Calculated properties

r²SCAN+rVV10//rev-vdW-DF2 predicts that the reaction Ru(acac)* → Ru(CH3C(O)CHC(CH2)O)* + H* on Ru(10-11) (acac: acetylacetonate) (remark: the same calculation in rev-vdW-DF2 missed its lab check; close to its periodic image, so may depend on the cell's size) has an activation barrier from the adsorbed reactant of 0.14 eV.